formula, method, most stable charge with Fermi level in mid gap [e], highest stable charge [e], lowest stable charge [e]
F on Se's site in free-standing monolayer WSe2 (2H) under 2% biaxial tension, HSE06, 0.00, 1, 0.00